Simulation summary

Crystal  Symmetry  Case  Method  Remark  Result
gaseous MoCl4(OMe)  -  name: tetrachloro(methoxo)molybdenum  G0W0@ωB97X-D3(BJ)//ωB97X-D3(BJ)  not checked against measurements  ionisation energy of occupied level 1, counted from the highest, degenerate levels grouped 9.2 eV; ionisation energy of occupied level 2, counted from the highest, degenerate levels grouped 10.5 eV; ionisation energy of occupied level 3, counted from the highest, degenerate levels grouped 10.9 eV; ionisation energy of occupied level 4, counted from the highest, degenerate levels grouped 11.2 eV; ionisation energy of occupied level 5, counted from the highest, degenerate levels grouped 11.4 eV; ionisation energy of occupied level 6, counted from the highest, degenerate levels grouped 11.5 eV
interstitial H in amorphous In-Sn oxide (In:Sn = 5:1)  -  mean over sites  HSE06 hybrid DFT  a learned potential made the glass; not checked against measurements  lowest barrier for a single proton hop to another O in the +1 charge state 0.64 eV
the gas-phase oxidative addition MoI4 + Si2H6 → Mo(SiH3)2I4  -  -  PBE0-D3(BJ)//ωB97X-D3(BJ)  the same calculation in ωB97M-V missed its lab check on transition metals' reaction enthalpies; a species has a lower, rearranged form  reaction enthalpy ΔH_r (298 K) 98.4 kJ/mol
ordered Hf0.5Zr0.5O2  Pc  pair made of Hf-site Al and Hf-site Ti, polar orthorhombic phase, Hf and Zr in alternate (001) planes, charge 0, spin 1/2, about C1 symmetry, nucleus: Ti with 7 O at 1.84 to 2.71 Å, part of the defect, 2.71 Å from the atom with the most spin  r2SCAN on HSE06 geometries  a lower, rearranged state exists  atomic spin population (Voronoi partitioning) -0.005 electrons
SiMe3Cl adsorbed on GaAs(110), with one OH on each top Ga and one H on each top As  -  undissociated, 0.74 molecules/nm²  ωB97M-V//r2SCAN+rVV10  not checked against measurements; the surface is metastable, as it has a lower form; at best metastable, as a reacted form is lower in r2SCAN+rVV10  E_ads (negative for stable adsorption) -0.54 eV
amorphous InGaZnO_x (In/Ga/Zn molar ratio 10/1/1)  -  O atom (neighbours In at 2.04 Å (which has 5 O), In at 2.07 Å (5 O), In at 2.10 Å (5 O)), quenched sample no. 4, free of defects, convolved with a 1 eV broadening function, energies calibrated on the observed peak of ZnO  r2SCAN with a full core hole  such values missed their lab check; a learned potential made the glass  X-ray absorption onset E_onset at the O K edge (0.25 Mb criterion) 531.33 eV; E_centroid (O K-edge XAS, 528–548 eV) 538.22 eV; X-ray absorption peak energy E_p (O K edge, 1st of 3 peaks) 533.4 eV; E_peak (O K-edge XAS, 2nd of 3 peaks) 536.0 eV; oxygen K-edge NEXAFS peak position (3rd peak out of 3) 543.3 eV
SiH2I2 adsorbed on Si-terminated MnP-type RhSi(011) (axes b < a < c) precovered with 4.4 PF3 per nm²  -  in-plane cell area 1.58 nm²  optB88-vdW//rev-vdW-DF2  the same calculation in rev-vdW-DF2 missed its lab check on clean surfaces; an adsorbed state may be short-lived; it may split as it lands; it binds differently on the clean surface  ΔΔE_ads vs. clean surface (positive = weaker binding) 0.30 eV
amorphous Ga-Zn mixed oxide with a molar Ga-to-Zn ratio of 1:5  -  Zn atom (bonded to 3 O and 1 H; to 4 O without the defect; 1.68 Å from the defect) at an O vacancy with one H 2.1 Å away (charge -1; as H on metal; the missing O was bonded to 1 Ga and 2 Zn; the metals nearest to the vacant site are Ga at 1.4 Å, Zn at 1.7 Å, Zn at 1.7 Å, Zn at 2.9 Å and Ga at 3.2 Å)  r2SCAN meta-GGA  not checked against measurements; a learned potential made the glass; metals trap two of the electrons, and in HSE06 such forms are almost never as stable as charge +1; without the cell's charged background, about 0.2 eV higher per unit of positive charge; with the core hole its sign may differ  initial-state ΔBE(Zn 1s) vs. the Zn mean in the defect-free film 0.63 eV; initial-state Zn 1s core-level binding energy shift relative to the same atom in the defect-free structure 0.81 eV
GaN  -  pair made of Ga-site Sc and a Ga vacancy, minimum-energy configuration at every charge state  HSE06 hybrid DFT  the spin is unsure; not checked against measurements  lowest principal value of the force dipole tensor at defect charge q = 0 (positive when it dilates the crystal) 7.5 eV; intermediate eigenvalue of the elastic dipole tensor in charge state 0 (positive for lattice expansion) 13.1 eV; largest principal value of the elastic dipole tensor in charge state 0 (positive for lattice expansion) 13.1 eV
reaction Rh(C2H4)2(acac)* → Rh(C2H4)(acac)* + C2H4* on Rh(211) precovered with 7.9 O per nm²  -  1.78 nm² cell, acac: acetylacetonate  r2SCAN+rVV10//rev-vdW-DF2  the same calculation in rev-vdW-DF2 missed its lab check on clean surfaces' barriers; the surface itself rearranges; DFT didn't follow the whole path; the slab's lower magnetic state isn't used  forward activation barrier from the adsorbed reactant 0.94 eV
2H-WSe2  P63/mmc  Nb on W's site next to P on Se's site, 2H polytype, at the measured lattice, charge 0, atom: Nb with 1 P at 2.43 Å and 5 Se at 2.56 to 2.59 Å, part of the defect  r2SCAN ΔSCF  such values missed their lab check, which had only other elements  Nb 3d core-level shift with respect to Nb_W in the -1 charge state 0.17 eV; initial-state term of ΔE_B(Nb 3d) (reference: Nb on the W site, defect charge -1) 0.26 eV; final-state contribution to the Nb 3d core-level shift relative to Nb on the W site in charge state -1 -0.09 eV
CH3 on the Al-terminated (110) surface of Al3Ta precovered with 5.7 I/nm²  -  in-plane cell area 1.4 nm²  optB88-vdW//rev-vdW-DF2  the same calculation in rev-vdW-DF2 missed its lab check on clean surfaces; the layer rearranges into a higher form than its reference, and a lower one may exist  adsorption energy (negative values indicate binding) -1.65 eV; ΔΔE_ads vs. clean surface (positive = weaker binding) 0.49 eV
Ge substituting for Ta in amorphous Ta40W35Si25  -  averaged over sites  r2SCAN meta-GGA  a learned potential made the glass  Bader charge on the Ge atom -0.49 e; volume assigned to germanium by Bader partitioning of the charge density 16.2 Å^3; magnetic moment per Ge atom 0 Bohr magnetons; NN distance around Ge 2.54 Å
OH-terminated α-cristobalite SiO2(101), 4.9 single SiOH/nm²  -  reaction O-VOCl2* + H2O + H2O → O-VOCl(OH)* + HCl + H2O (co-reactant's ligand exchange; following O-H* + VOCl3 → O-VOCl2* + HCl; the grafted V is bonded to one O of the surface), A = 1.63 nm² per surface cell  HSE06-D3(BJ)//r2SCAN+rVV10  r2SCAN+rVV10 missed its lab check on barriers  barrier height referenced to the adsorbed state 0.71 eV; apparent activation energy (TS relative to the separated reactants) -0.47 eV; reverse activation energy from the adsorbed products 0.14 eV; energetic span of the reaction path, desorption included (largest rise from any state to a later one) 1.29 eV
rearranged form of bare C54-TiSi2(001), after adsorbing 3.8 Br per nm²  -  reaction 1/2 Br2(g) → Br(surface), 1.57 nm² cell  r2SCAN+rVV10  not checked against measurements; a rebuilt layer, which a real surface needn't reach  avg. reaction energy, zero to current coverage -2.46 eV; average reaction energy from 0.6 per nm² to this coverage -2.45 eV
Mo(NH3)P(PF3)2* → Mo(NH3)P(PF3)* + PF3* on the Mo/N-terminated β-Mo2N(001) surface  -  -  harmonic transition-state theory on rev-vdW-DF2  this method missed its lab check on barriers; only an estimate, as no saddle converged  log10 k_fwd (s⁻¹) at 200 °C 1.6; log10 k_fwd (s⁻¹) at 300 °C 3.7; log10 k_fwd (s⁻¹) at 400 °C 5.1; 300 °C reverse rate constant per site at unit coverages, log10(k/s⁻¹) 4.6
shorted capacitor of tetragonal (P4mm) PbZr0.5Ti0.5O3 (001) between Ru(0001) electrodes  -  11 cation planes thick, ending in (Zr,Ti)O2, ordered alloy, hcp Ru strained to fit the film, abrupt single-domain model, planes counted from the interface that the polarization points away from  r2SCAN+rVV10  not checked against measurements  out-of-plane polar displacement of cations relative to anions in cation layer 1 0.40 Å; out-of-plane polar displacement of cations relative to anions in cation layer 2 0.44 Å; out-of-plane polar displacement of cations relative to anions in cation layer 3 0.35 Å; out-of-plane polar displacement of cations relative to anions in cation layer 4 0.46 Å; out-of-plane polar displacement of cations relative to anions in cation layer 5 0.35 Å; out-of-plane polar displacement of cations relative to anions in cation layer 6 0.46 Å
amorphous InGaZnO_x (In/Ga/Zn molar ratio 3/1/1)  -  O atom (bonded to 1 In, 1 Ga and 1 Zn; to 3 In and 1 Ga without the defect; 3.30 Å from the defect) at interstitial H (charge -1; as a hydroxyl; nearest metals Ga at 2.4 Å, Ga at 2.4 Å, In at 3.0 Å, In at 3.0 Å and Zn at 3.3 Å)  HSE06 on r2SCAN geometries  such values missed their lab check; a learned potential made the glass; metals trap two of the electrons, and in HSE06 such forms are almost never as stable as charge +1; includes a lasting rearrangement of the glass  nuclear quadrupole coupling constant C_Q of ¹⁷O 5.76 MHz
As2Se3  C2/m  Ta interstitial  r2SCAN+rVV10  -  Q_Bader(Ta), q = +4 1.74 e
TiAlN2  I41/amd  He hopping between interstitial positions  r2SCAN+rVV10 on rescaled r2SCAN geometries  not checked against measurements  activation energy for migration along [001] neglecting zero-point energy 0.27 eV; diffusion barrier along [001] with r2SCAN zero-point correction 0.22 eV
fcc Ir Σ27 (1 -4 1)/(-11 -4 5) asymmetric grain boundary (θ = 35.4°) with interstitial O  -  MLIP stability rank 16/123 (rank 1 most stable), solute coverage 1.06 atoms/nm²  LAK + Landauer transport  the same calculation in r2SCAN missed its lab check on pure metals' clean boundaries; the solute changed the boundary's structure  added area-specific resistance vs. the undoped boundary 0 fΩ m²; resistance–area product (RA) 0.649 fΩ m²; mean electron reflection probability for incidence from the (1 -4 1) grain 56.9 %; mean electron reflection probability for incidence from the (-11 -4 5) grain 56.1 %; Landauer conductance per unit area 0.8707 ×10¹⁵ S/m²
amorphous InGaZnO_x (In/Ga/Zn molar ratio 3/2/1)  -  O atom (neighbours Ga at 1.83 Å (which has 3 O), Ga at 1.88 Å (4 O), Zn at 2.01 Å (4 O); 1.74 Å from the defect) at an O vacancy (charge 0; the missing O was bonded to 1 In, 1 Ga and 1 Zn; nearest metals Zn at 2.1 Å, In at 2.3 Å, Ga at 2.5 Å, Ga at 2.6 Å and Zn at 3.2 Å)  r2SCAN meta-GGA  not checked against measurements; a learned potential made the glass; with the core hole its sign may differ  initial-state ΔBE(O 1s) vs. the O mean in the defect-free film 0.02 eV; initial-state O 1s core-level binding energy shift relative to the same atom in the defect-free structure -0.68 eV
ferroelectric orthorhombic (Pca2_1) Hf0.5Zr0.5O2(001) sandwiched between short-circuited Si-terminated CoSi2(001) electrodes  -  8 cation planes thick, ordered alloy, fluorite-type CoSi2 strained to fit the film, abrupt single-domain model, polarization counted from cubic fluorite, with 1 O added for each outermost cation at its top interface, polarized away from the top interface  RPBE on r2SCAN+rVV10 geometries  not checked against measurements; the electrode is strained by up to 5.1%; includes any change in the interface's reconstruction  uncorrected oxygen incorporation energy at the stoichiometric interface with respect to O2 at 0 K -3.58 eV per O added
Zn at the Rh/α-Al2O3 coincidence phase boundary, (111) plane of Rh against the Al-terminated (0001) plane of α-Al2O3  -  substitutional at the most loosely packed Rh site, 0.75 nm² per solute, 3:1 supercell matching, rotation 30°, in-plane strain in Al2O3 of -2.2% and -2.2%  r2SCAN meta-GGA  not checked against measurements; an idealized interface, with no sites tried inside the Al2O3; the cell's two interfaces act on each other across the thin layer; the host has moments that may be an artifact  solute binding energy relative to a substitutional site in bulk Rh, negative if bound -0.19 eV
Cl/Ge(001)-(2×1), Cl-covered everywhere but the reaction site  -  reaction CH3* + H* → CH4(g) (recombinative desorption) at the two atoms of one dimer (Ge-CH3 and Ge-H), A = 2.56 nm² per surface cell  transition-state theory on HSE06-D3(BJ)//r2SCAN+rVV10 with a ωB97M-V cluster correction  r2SCAN+rVV10 missed its lab check on barriers  log10 k_IS→TS (k in s⁻¹, IS = start of the path) at 300 °C -9.3; log10 k_IS→TS (k in s⁻¹, IS = start of the path) at 400 °C -5.9; log10 k_IS→TS (k in s⁻¹, IS = start of the path) at 500 °C -3.3
amorphous Ga2O3  -  O atom (bonded to 3 Ga at 1.80 to 2.13 Å), quenched sample no. 8, free of defects  r2SCAN meta-GGA  such values missed their lab check; a learned potential made the glass; the sign means little, as η is near 1  nuclear quadrupole coupling constant C_Q of ¹⁷O 5.17 MHz; asymmetry parameter η of the electric field gradient tensor 0.93
amorphous InGaZnO_x (In/Ga/Zn molar ratio 1/2/1)  -  O atom (bonded to 1 Ga and 2 Zn; to 1 In, 1 Ga and 2 Zn without the defect; 3.08 Å from the defect) at an O vacancy (charge 0; the missing O was bonded to 1 In, 1 Ga and 1 Zn; nearest metals Ga at 1.7 Å, In at 1.8 Å, Zn at 1.9 Å, Ga at 3.7 Å and In at 4.0 Å)  r2SCAN meta-GGA  not checked against measurements; a learned potential made the glass; with the core hole its sign may differ  initial-state ΔBE(O 1s) vs. the O mean in the defect-free film -0.50 eV; initial-state O 1s core-level binding energy shift relative to the same atom in the defect-free structure -0.18 eV
Pca2_1 Hf0.5Zr0.5O2:Si with 3.12% Si on the cation sublattice and 3.12% uncompensated O vacancies on the O sublattice  -  fully relaxed, one Zr16Hf15SiO62 SQS, uniform shift-across (SA) switching path through Pbcm, O passing through the cation planes  r2SCAN meta-GGA  not checked against measurements  ferroelectric switching barrier 150.4 meV per formula unit; ΔE between final and initial polarization states, E_final − E_initial, with dopants kept on their original sites 30.0 meV per formula unit; P_s along c (ΔP/2) 70.0 μC cm⁻²
Be-substituted InSb (F-43m, 1.56% Be occupancy on the In site, 2.3×10²⁰ cm⁻³)  -  periodic impurity array (q = 0), undoped r2SCAN+rVV10 latt. params., w/o SOC  LAK on r2SCAN geometries  not checked against measurements  rms hole–impurity matrix element times supercell volume at momentum transfer 0.42 Å⁻¹, 0.18 eV from the band edge 21 eV Å³
gas-phase reaction Hf(N(CH3)2)3Cp + cyclo[NHSiH2NHSiH2] → Hf(NHSiH2NHSiH2(cyclo[CHCHCHCHCH]))(N(CH3)2)3  -  second reactant: a molecular model of a silazane ring of two Si; surface modeled: silicon nitride  ωB97X-D3(BJ)  another of the model's groups binds in the highest saddle, which may lie too low; a structure keeps a stray imaginary mode  entropy change from separated reactants to the transition state on the singlet potential energy surface at 298 K and 1 bar -206.5 J/(mol K); zero-point energy correction to the activation enthalpy from separated reactants (singlet pathway) 7.0 kJ/mol
Ni2Si  Pnma  S bound to the Si vacancy, S coordinated by 9 Ni  r2SCAN meta-GGA  -  Bader charge on S -0.67 e; sulfur atomic volume V from Bader partitioning 13.0 Å^3
rhombohedral LaAlO3  -  Si interstitial  G₀W₀@r2SCAN + r2SCAN relaxation energies  r2SCAN misplaces the host's 4f levels; a lower state may be missing; an unsure finite-size correction; a charge may not be stable; the host's gap may be too narrow; not converged with the cell's size; not checked against measurements  (+4/+3) CTL above the VBM 3.65 eV